Calculated properties

We ran rev-vdW-DF2//r²SCAN+rVV10 on the etch step *OH + *OH → *O + H2O(g) (H2O forming from OH and a neighbouring OH; once the site has reacted with 2 HCl) on unpassivated RuO2(110) surface (cell area 1.18 nm²) (remark: not checked against measurements; its electronic state is in doubt; r2SCAN+rVV10's magnetism here may be an artefact; the initial surface may have a lower form) and found that its ΔE_r for forming the separated products is 2.79 eV and its E_rxn to the adsorbed product state is 0.89 eV.
When Al(N(CH3)2)2Cl* → Al(N(CH3)2)Cl* + N(CH3)2* on the Al/Ru-terminated RuAl(110) surface is calculated with rev-vdW-DF2 (remark: this method puts whole depositions too far uphill), the ΔE_rxn (species adsorbed separately) is 0.39 eV.
We ran r²SCAN+rVV10//rev-vdW-DF2 on the reaction HCOOH* → CHOH* + O* on Ir(111) precovered with 2.9 CH2CHCH2 per nm² (1.03 nm² cell) (remark: not checked against measurements) and found that its ΔE_rxn (species adsorbed separately) is 0.19 eV.
When the reaction O-H* + O-WCl5* → (O)2WCl4* + HCl (later ligand exchange; following O-H* + WCl6 → O-WCl5* + HCl; the grafted W is bonded to one O of the surface) on amorphous SiO2 surface with an OH density of 4.1 nm⁻² (surface supercell of 1.45 nm²) is calculated with RPBE//r²SCAN+rVV10 (remark: not checked against measurements; may be largely strain; one patch of a glass that a learned potential made), the ΔE to the non-interacting products (reaction energy) is 0.46 eV, the reaction energy ΔE before by-product desorption, products adsorbed is 0.51 eV and the desorption energy of the gaseous product is -0.05 eV.
We ran r²SCAN+rVV10//rev-vdW-DF2 on the reaction HfHCpCl* → HfCpCl* + H* on Hf/N-terminated HfN(100) (remark: this method puts whole depositions too far uphill) and found that its ΔE_rxn (species adsorbed separately) is 0.52 eV.
When the reaction MoH2Cp2* + O* → MoH2(Cp)* + cyclo[CH(O)CHCHCHCH]* on Mo(110) is calculated with optB88-vdW//rev-vdW-DF2 (remark: this method puts whole depositions too far uphill; an adsorbate's ring lies on the surface, and has nearly left its metal), the ΔE_rxn (species adsorbed separately) is 1.26 eV.
We ran RPBE//r²SCAN+rVV10 on the etch step (*Ge)(*Si)(*SiF)GeF + H(g) → (*Ge)(*SiF)GeHF + *Si• (H• breaking the Ge-Si back bond, from the Ge side) on F-terminated Si0.5Ge0.5(100)-(2×1) with one F per dimer atom (at a site with one Ge that starts bonded to F at 1.75, Si at 2.40, Si at 2.47 and Ge at 2.44 Å, whose 2.40 Å bond breaks, 1.22 nm² cell) (remark: not checked against measurements; one random arrangement of the alloy) and found that its product energy minus the sum of the isolated reactant energies is -0.90 eV and its reaction energy E_rxn of product formation at the best site located, referenced to infinitely separated reactants is -1.00 eV.
When the reaction Pt(MeCp)Me3 → Pt(MeCp)Me2* + Me* (dissociative adsorption) on clean Pt(111) (surface supercell of 1.07 nm²) is calculated with rev-vdW-DF2//r²SCAN+rVV10 (remark: not checked against measurements; its electronic state is in doubt), the reaction energy with the separated reactants as the zero of energy, to the product is -2.05 eV.
We ran rev-vdW-DF2 on I loss from adsorbed CH3CH2I to give C2H5* and I* on Rh(111) after preadsorption of 1.9 C5H5 per nm² (A = 1.57 nm²) (remark: not checked against measurements) and found that its ΔE_rxn (species adsorbed separately) is -1.32 eV.
When H2* + Cl* → HCl* + H* on CoAl(110) (Al/Co termination, precovered with 7.7 Cl per nm²) (A = 0.91 nm²) is calculated with rev-vdW-DF2 (remark: not checked against measurements; it may split as it lands), the ΔE_rxn (species adsorbed separately) is 0.27 eV.
We ran rev-vdW-DF2 on the reaction of adsorbed NH3 with adsorbed oxygen to form adsorbed NH2 and adsorbed OH on Al/Cu-terminated η2-CuAl(001), with cell axes ordered b < c < a (remark: not checked against measurements) and found that its ΔE_rxn (species adsorbed separately) is -0.30 eV.
We ran RPBE//rev-vdW-DF2 on Si3H8* + I* -> SiH3SiH2SiH2* + HI* on Mo/Si-terminated tetragonal MoSi2 (110) (remark: not checked against measurements; an adsorbate has partly split; a bond is so stretched that an adsorbate may be little more than its pieces) and found that its ΔE_rxn (species adsorbed separately) is 1.07 eV.